DFT results

Task: estimate the r2SCAN with spin–orbit coupling result for electrons in In2Te2Se [I41md].
Answer: highest power factor over relaxation time (300 K) 12 ×10¹⁰ W/(m K² s), highest power factor over relaxation time (600 K) 27 ×10¹⁰ W/(m K² s) and highest power factor over relaxation time (900 K) 36 ×10¹⁰ W/(m K² s)

Q: What does DFT (r2SCAN) give for Li₂GeO₃ [Cmc2₁, no. 36]?
A: The largest Pockels coefficient is 1.83 pm/V, the largest n3r is 9.22 pm/V and the largest n3r over the permittivity along the field is 1.23 pm/V.